Calculated properties

Compound; Space group; Method; Result
Y3Mg3IrPtCu; P-6; r²SCAN; "unscreened plasma energy of free electrons 3.43 eV; least unscreened plasma energy over polarisations 2.71 eV; lowest plasmon 12.33 eV; plasmonic quality −ε1/ε2 at 633 nm 0.34; sunlight absorbed by an opaque piece 36 %; daylight through a 10 nm film 27 %"
LiLa2Rh4P3; P-4m2; r²SCAN; "unscreened plasma energy of free electrons 2.63 eV; least unscreened plasma energy over polarisations 1.75 eV; lowest plasmon 15.14 eV; sunlight absorbed by an opaque piece 50 %; daylight through a 10 nm film 30 %; width of hyperbolic range 0.00 eV"
SrNbIr; P4/nmm; r²SCAN; "unscreened plasma energy of free electrons 3.94 eV; least unscreened plasma energy over polarisations 1.45 eV; lowest plasmon 12.29 eV; sunlight absorbed by an opaque piece 56 %; daylight through a 10 nm film 39 %; width of hyperbolic range 0.00 eV"
L12 Pt3Ga; -; r²SCAN; "unscreened plasma energy of free electrons 4.16 eV; lowest plasmon 21.28 eV; sunlight absorbed by an opaque piece 41 %; daylight through a 10 nm film 9 %; mean interband ε2 from 800 to 2500 nm 23"
Y3PdSi3; C2/m; r²SCAN; "unscreened plasma energy of free electrons 2.32 eV; least unscreened plasma energy over polarisations 2.02 eV; lowest plasmon 15.02 eV; sunlight absorbed by an opaque piece 52 %; daylight through a 10 nm film 30 %; width of hyperbolic range 0.00 eV"
WMoRh6; P-6m2; r²SCAN; "unscreened plasma energy of free electrons 4.68 eV; least unscreened plasma energy over polarisations 4.59 eV; lowest plasmon 10.10 eV; sunlight absorbed by an opaque piece 34 %; daylight through a 10 nm film 6 %; width of hyperbolic range 0.00 eV"
BaCaLa2Te4; P2/m; r2SCAN+rVV10; "unscreened plasma energy of free electrons 3.45 eV; least unscreened plasma energy over polarisations 3.12 eV; lowest plasmon 12.45 eV; sunlight absorbed by an opaque piece 68 %; daylight through a 10 nm film 84 %; width of hyperbolic range 0.00 eV"
BaCu5Al2; Immm; r²SCAN; "unscreened plasma energy of free electrons 5.27 eV; least unscreened plasma energy over polarisations 4.08 eV; lowest plasmon 11.34 eV; plasmonic quality −ε1/ε2 at 633 nm 1.9; sunlight absorbed by an opaque piece 26 %; daylight through a 10 nm film 41 %"